Calculated properties

SevenNet-l3i5 (machine-learned potential) run on ZrPtSi2 (Cmcm, orthorhombic), As incorporated on the Si sublattice (3-fold site), 1/36 substitution finished: energy of substitution = 0.78 eV
DFT-PBEsol run on Ba2Mg2Ga (P-1, triclinic), Cd incorporated on the Ga sublattice, 1/6 substitution finished: energy of substitution = 0.26 eV